DFT results

* interstitial Si near the interface of HfO2/SiO2 on Si(001), 1.7 Å into the amorphous SiO2 from interface 2, the first interface of SiO2 with HfO2, bonded to 2 O at charge +2, bonded to 3 O + 1 Si at charge 0, Fermi level at the VBM of Si, against Si: HSE06 (remark: one site in one model; includes a wider rearrangement of the stack; not converged with the cell's size; not checked against measurements) formation energy (charge +2) 0.05 eV, formation energy (charge +1) 1.27 eV
* amorphous Ga-Zn oxide (Ga:Zn = 5:1), O atom (neighbours Ga at 1.82 Å (which has 4 O), Ga at 1.95 Å (5 O), Ga at 1.96 Å (4 O); 3.38 Å from the defect) at an O vacancy holding one H (charge -1; as H on metal; the missing O was bonded to 2 Ga and 1 Zn; nearest metals Ga at 1.6 Å, Ga at 1.6 Å, Zn at 2.3 Å, Ga at 2.9 Å and Ga at 3.1 Å): r2SCAN ΔSCF (remark: not checked against measurements; a learned potential made the glass; metals trap two of the electrons; without the cell's charged background, about 0.2 eV higher per unit of positive charge) core-level O 1s binding-energy shift (relative to its element's mean in the defect-free film) -0.10 eV
* amorphous In-Ga oxide (In:Ga = 1:1), O atom (bonded to 3 Ga; 2.76 Å from the defect) at interstitial H (charge -1; as H on metal; nearest metals In at 1.8 Å, In at 2.1 Å, Ga at 2.7 Å, In at 3.2 Å and Ga at 3.4 Å): r²SCAN (remark: such values missed their lab check; a learned potential made the glass; usually not the lowest form at this charge; includes a lasting rearrangement of the glass) quadrupole coupling C_Q of ¹⁷O 6.00 MHz, field-gradient asymmetry η 0.38
* reaction MoH2Cp2* → MoH2(cyclo[CCHCHCHCH])(Cp)* + H* on Mo(321) precovered with 10.8 NH per nm², slab cell with a surface area of 1.67 nm²: harmonic transition-state theory on RPBE//rev-vdW-DF2 (remark: a pose with a barely broken bond is lower; an adsorbed state may be short-lived; may be too fast, as any rise to the separated fragments isn't counted; the reactant is unbound in this method, so this means little) log10 of the forward rate constant in s⁻¹ (200 °C) -17.1, log10 of the forward rate constant in s⁻¹ (300 °C) -12.1, log10 of the forward rate constant in s⁻¹ (400 °C) -8.6
* third intermediate in breaking the Si-O bond of the SiO2 model cluster Si(OH)3-OSi(OH)3 with HF in water, 1 further explicit water, etchant at 1 mol/L, associative path; at this point: adduct: ωB97M-V/SMD//B3LYP-D4 Si-O Wiberg bond order (bond to the leaving group) 0.32, intrinsic atomic orbital charge on the central Si 1.94 e, intrinsic atomic orbital charge on the leaving O -0.86 e, Si-F Wiberg bond order (new bond) 0.54
* Si(100)-(2×1) with the dangling bond of every dimer atom saturated by one Cl, Al atom (in AlCl2; bonded to 2 Cl, and to Cl of the surface) of reacted AlMeCl2 (split into AlCl3 (with Cl from the slab, with no bond to the surface) and CH3 (on Si)), surface coverage 0.85 nm⁻²: PBEsol ΔSCF on r2SCAN+rVV10 geometries (remark: its lab check passed, but had no case like this; its calibration, in a metal, may not carry over; other products may be lower) core-level Al 2p3/2 binding energy (from the vacuum level of the adsorbate-free surface, calibrated to one measured line) 80.79 eV
* GaN, Cd_Ga–P_N, charge 0, spin 1/2, about Cs symmetry, nucleus: P with 3 Ga at 2.22 to 2.23 Å and 1 Cd at 2.42 Å, part of the defect and with the most spin: HSE06 (remark: the isotropic part lacks core polarization) principal ³¹P hyperfine value (smallest in size) -82.7 MHz, principal ³¹P hyperfine value (middle in size) -82.9 MHz, principal ³¹P hyperfine value (largest in size) 510 MHz
* surface decomposition of CH2CHCH* to CHCHCH* + H* on the Al termination of NiAl(100): harmonic transition-state theory on rev-vdW-DF2 (remark: this method missed its lab check on barriers) log10 of the forward rate constant in s⁻¹ (200 °C) 5.4, log10 of the forward rate constant in s⁻¹ (300 °C) 6.9, log10 of the forward rate constant in s⁻¹ (400 °C) 7.9, log10 of the backward rate constant in s⁻¹ (300 °C, per site at unit coverages) 0.0
* Rh(111) slab, initially bare, with S surface coverage of 5.4 atoms per square nanometre, reaction S(g) → S(surface), 0.75 nm² slab cell: RPBE//r2SCAN+rVV10 (remark: r2SCAN+rVV10 missed its lab check; r2SCAN+rVV10's magnetism here may be an artefact) mean reaction energy (from zero up to this coverage) -4.80 eV
* Ir(111), with a quarter layer of O in fcc hollows (2×2), band of the C-C stretch of CH bonded to two C and Ru (mixed with the bend of CH bonded to two C and Ru; C-C stretch of CH2 bonded to two C; the 3rd highest in wavenumber of 4 such; one mode per cell) at the reacting site after the step Ru(EtCp)2 → C14H17Ru* + H* (Ru(EtCp)2 dissociates at a C-H bond of an ethyl's CH3), 1.0 nm² per periodic cell: rev-vdW-DF2 (remark: the product may have lower forms) mean length of the stretching bonds 1.435 Å
* a 3-atom Re cluster on monolayer MoS2, unreacted with the surface: rev-vdW-DF2 (remark: the same calculation in r2SCAN+rVV10 missed its lab check; rests on an intact structure that is metastable against reacting with the surface) energy of the heaped or upright form less the flat-lying form -0.94 eV
* Sb_3 adsorbed on pristine rutile TiO2(110), without surface reaction: PBEsol (remark: the same calculation in r2SCAN+rVV10 missed its lab check; depends on the slab's thickness) energy of the heaped or upright form less the flat-lying form 1.03 eV
* reaction Ru(CH2CHCH2)2(cod)(g) + 3 HCHO(g) → Ru(s) + 7 C2H2(g) + 3 CO(g) + 7 H2(g), cod: 1,5-cyclooctadiene: RPBE//rev-vdW-DF2 (remark: this method missed its lab check, putting depositions too far uphill) electronic reaction energy 15.68 eV, reaction free energy with each gas at 1 bar (200 °C) 4.24 eV, reaction free energy with each gas at 1 bar (300 °C) 2.28 eV, reaction free energy with each gas at 1 bar (400 °C) 0.29 eV
* rutile MgF2 (P4_2/mnm, #136), point defect W_i: HSE06 (remark: a lower state may be missing; spin-orbit coupling matters here, and is left out; less sure for a partly filled d or f shell; an unsure finite-size correction; the carriers may be the host's own; a charge may not be stable; the host's gap may be too narrow; this method missed its lab check) transition level above valence band (+5/+4) 1.43 eV, transition level below conduction band (+5/+4) 8.04 eV
* β-Si3N4(0001) with 6.0 NH2/nm² and 6.0 NH/nm², band of the rock of CH3 bonded to N (mixed with the rock of CH3 bonded to C; the higher in wavenumber of 2 such; 2 modes per cell) at the reacting site before the step N-Hf(NH2)(NEtMe)2* + NH3 → N-Hf(NH2)2(NEtMe)* + HNEtMe (earlier: Hf(NEtMe)4 binds at N-H and loses NEtMe as HNEtMe, then NH3 replaces the grafted group's NEtMe with NH2, releasing HNEtMe), 1.5 nm² per periodic cell: rev-vdW-DF2 (remark: such values missed their lab check in r2SCAN+rVV10) harmonic wavenumber (intensity-weighted mean) 1199 cm-1
* 4H-SiC (P63mc), Ti on Si's site next to interstitial C, 4H polytype, charge +1, spin 1/2, on the quasi-cubic site of Si, about Cs symmetry, nucleus: C with 1 C at 1.29 Å, 1 Si at 1.78 Å and 1 Ti at 2.07 Å, part of the defect, 1.29 Å from the atom with the most spin: DD-PBE0 on HSE06 geometries (remark: this charge is never the stable one) isotropic ¹³C hyperfine coupling a -10.3 MHz, axial ¹³C hyperfine coupling b (A∥ = a + 2b) 15.9 MHz, net spin on the atom (in its Voronoi cell) 0.137 electrons